[r²SCAN] Pd12Ag6Se (space group R-3, No. 148): ħω_p = 2.28 eV, r.m.s. Fermi speed = 1.89 ×10⁵ m/s, bulk resistivity × electron mean free path = 22.0 ×10⁻¹⁶ Ω m², smallest intraband plasma frequency = 2.14 eV, ωp,max = 2.54 eV, ρ × λ (best axis) = 18.7 ×10⁻¹⁶ Ω m²
[r²SCAN] Ca2Ni3RhGa4 (space group P-4m2): unscreened Drude ħω_p = 4.37 eV, smallest eigenvalue of the unscreened plasma frequency tensor = 3.71 eV, ħω of the lowest plasmon = 13.50 eV, −Re(ε)/Im(ε) at a wavelength of 633 nm = 0.68, solar absorptivity of the opaque material = 33 %, daylight transmittance of a 10 nm film = 31 %